DFT results

| Crystal | Symmetry | Case | Theory | Remark | Result |
|---|---|---|---|---|---|
| U3As4 | No. 220 | - | PET-OMat-S (machine-learned potential) | without LO-TO splitting | top optical phonon 196 cm⁻¹ |
| LaGdNi4Ga2 | P-6m2 | - | PBEsol+SOC | - | net moment 0.88 μB per atom |
| ZrNbFe2Ir2Ga2 | No. 115 | - | MACE-MPA-0 (machine-learned potential) | - | volume 14.9 Å³ per atom |
| ordered BaSi0.25Ge0.75 | No. 8 | uniaxially strained by -1.6% along [010] | MACE-MPA-0 (machine-learned potential) | - | energy relative to the unstrained cell 1.226 meV/atom; uniaxial stress, positive in tension -0.753 GPa |
| TiSn3S4Se4 | No. 6 | uniaxially strained by -1.5% along [010] | r2SCAN+rVV10 | - | density of states within about 0.4 eV of the Fermi level 0.176 states/eV per atom; energy relative to the unstrained cell 1.963 meV/atom; uniaxial stress, positive in tension -1.432 GPa |
| post-perovskite Fe2O3 | Cmcm | +2.4% biaxial strain in the (010) plane | PET-OMat-S (machine-learned potential) | - | energy relative to the unstrained cell 12.10 meV/atom; mean in-plane stress, positive in tension 7.943 GPa |
| MgSc2SiS6 | No. 148 | - | DFT-PBEsol | - | elastic Debye temperature 416.9 K |
| Ba2YFe3O8 | P4/mmm | -0.75% biaxial strain in the (100) plane | PBEsol+DMFT | - | largest lasting moment of a d shell in the paramagnet 4.651 μB; largest instantaneous moment of a d shell 4.684 μB |